DFT results

Formula & Space group & Method & Result \\
\hline
(101) SrCd$_3$O$_4$ surface & C2/m & r²SCAN & E$_{surf}$ 0.7 J/m2 \\
BaPbF$_6$ & R$\bar{3}$m & HSE & calculated E$_g$^dir 5.32 eV \\